Computed values

With r2SCAN meta-GGA, we obtain for La₆IrRhO₁₄ (C2/m) (remark: doubtful) a Θ_D (elastic) of 399.8 K.
Calculations on a (101̄0) slab of dihafnium silicide (P6̄2m) (18.8 Å film) with r2SCAN+SOC yield an E_surf of 2.28 J/m².
Calculations on Y₂ScIn₃Se₆ (C2/m) with r2SCAN meta-GGA yield a reciprocal of the direction-averaged inverse hole effective mass of 0.224 mₑ.
With rVV10, we obtain for a two-dimensional crystal of FeCoTe₄ (P2/m) (1 layer) (remark: doubtful) a DOS spin polarization near E_F of -39.05 %.
Calculations on a two-dimensional crystal of ScSiSe₃ with DFT-LDA yield a computed maximum bandgap in the neighbourhood of the Fermi energy of 1.196 eV and a computed E_gap (HOMO-LUMO) of 1.196 eV.
Calculations on La₂PtSe (P6₃/mmc) with HSE06 hybrid DFT yield a computed band gap of 0.00 eV.
Calculations on a (100) slab of LaSc₂Rh₉ (C2/m) (8.4 Å film) with DFT (PBEsol) yield a mean density of states in a window of roughly ±0.2 eV centred on E_F of 1.044 states/eV per atom.
With r2SCAN+rVV10, we obtain for a (112̄0) slab of ordered PbSe₀.₄Te₀.₆ (R3̄m) (4.5 Å film) an ionization potential (IP) of 4.88 eV.
With DFT-LDA, we obtain for the Sc_Zn defect in stannite Cu₂ZnSiTe₄ (1 in 5) (remark: doubtful: it includes the strain energy of another functional's geometry) a substitution energy E_sub of -0.69 eV.
Calculations on tin disulfide (Fd3̄m) with MACE-MPA-0 (machine-learned potential) yield a polycrystalline longitudinal elastic wave velocity v_l of 4.254 km/s, an isotropic aggregate V_S of 2.494 km/s and a Θ_D (elastic) of 286.0 K.
With r2SCAN meta-GGA, we obtain for TiMoAlN (P6₃mc) an a-axis lattice constant of 2.962 angstrom and a lattice constant c of 13.62 angstrom.
Calculations on a (112̄0) slab of In₄N₃As (P3m1) (3.7 Å film) with DFT (PBEsol) yield an E_vac − E_CBM of 4.00 eV.
Calculations on a (0001) slab of MnPt₃ (P6₃/mmc) (6.7 Å film) with DFT (PBEsol) yield a mean density of states in a window of roughly ±0.2 eV centred on E_F of 1.133 states/eV per atom and a highest spin magnetic moment among all atomic sites of 3.908 Bohr magnetons.
With PBEsol+DMFT, we obtain for MnAgCuAl (F4̄3m) a largest long-lived d-shell local moment in the paramagnetic state of 3.492 Bohr magnetons and a maximum instantaneous local moment of a d shell of 3.629 Bohr magnetons.
Calculations on CuTiGe (P63mc) with PET-OMAD-S (machine-learned potential) (remark: without LO-TO splitting) yield an ω_max(Γ) of 276 1/cm.
Calculations on the (010) surface of Ti3Ir2CuGaAl2 (Amm2) (18.6 Å film) with vdW-DF-C09 yield a WF of 4.17 eV.
With OFR2, we obtain for a film, in (001) orientation, of Ni₄Au₂Sn₇ (about 8 Å thick (on the ordered crystal's own axes), with Pb for the outermost Sn) a mean density of states in a window of roughly ±0.2 eV centred on E_F of 0.618 states/eV per atom.
With DFT (PBEsol), we obtain for a film, in (0001) orientation, of BaMo₃Te₃ (about 11 Å thick, with Ca for the outermost Ba) a WF of 3.60 eV.
With DFT (PBEsol), we obtain for the v_In× defect in CuIn₄AlO₈ (F4̄3m) (28-atom cell) a mean density of states in a window of roughly ±0.4 eV centred on E_F of 0.287 states/eV per atom, a DOS spin polarization near E_F of -70.27 %, a M_tot per cell of 3 Bohr magnetons and a highest spin magnetic moment among all atomic sites of 0.740 Bohr magnetons.
Calculations on the S_Al× defect in CaCu₂AlS₄ (I4̄2m) (32-atom cell) with r2SCAN+D3(BJ)-ATM yield a mean density of states in a window of roughly ±0.4 eV centred on E_F of 0.291 states/eV per atom.
Calculations on a (100) slab of Sc₄CS₃ (I4/mmm) (5.0 Å film) with HSE06 hybrid DFT yield a WF of 2.81 eV.
Calculations on ordered Cd₀.₈Zn₀.₂S (Cm) with HSE06 hybrid DFT yield a computed maximum bandgap in the neighbourhood of the Fermi energy of 2.231 eV and a computed E_gap (HOMO-LUMO) of 2.231 eV.
Calculations on CoPtCu₃ (Cm) with r2SCAN meta-GGA yield a total magnetic moment per atom of 0.37 Bohr magnetons per atom.
Calculations on Ag₂AuVSe₄ (P4̄2m) with SCAN+rVV10 (remark: doubtful) yield an electron effective mass of 1.31 mₑ.